Relaxed structures from a DFT study of the gas-phase ligand exchange Pt(acac)2 + SiH(CH3)3 → PtH(acac) + Si(CH3)3(OC(CH3)(CHC(CH3)(O))); acac: acetylacetonate

They can include metastable forms and fragments. Learned potentials proposed many of the starting structures.

An intermediate (13 C, 24 H, 4 O, 1 Pt and 1 Si atoms, singlet), relaxed in ωB97X-D3(BJ):
43
pbc="F F F"
Pt 0.643 0.364 0.182
C 0.553 -1.013 4.466
H 0.416 -2.044 4.822
H 1.452 -0.598 4.95
H -0.305 -0.392 4.758
C 0.741 -0.941 2.964
O 0.424 0.135 2.413
C 1.294 -2.091 2.317
H 1.498 -2.947 2.961
C 1.626 -2.257 0.978
C 2.226 -3.567 0.524
H 3.204 -3.373 0.057
H 2.35 -4.279 1.35
H 1.576 -4.01 -0.246
O 1.503 -1.423 0
C -3.567 -0.854 0.054
H -3.534 -1.435 -0.881
H -4.492 -0.264 0.085
H -3.561 -1.575 0.886
C -2.322 -0.002 0.138
O -1.236 -0.64 0.147
C -2.464 1.408 0.194
H -3.483 1.793 0.179
C -1.45 2.363 0.316
C -1.817 3.823 0.417
H -1.368 4.361 -0.432
H -1.379 4.238 1.337
H -2.902 3.983 0.42
O -0.183 2.17 0.345
C -0.214 -0.687 -2.905
H -0.066 -0.699 -3.998
H -1.272 -0.461 -2.703
H 0 -1.691 -2.51
Si 0.91 0.581 -2.105
H 2.021 1.049 0.181
C 2.683 0.235 -2.587
H 3.007 -0.731 -2.171
H 2.787 0.195 -3.684
H 3.358 1.016 -2.205
C 0.414 2.298 -2.662
H 0.6 2.411 -3.744
H 0.984 3.072 -2.128
H -0.658 2.477 -2.482
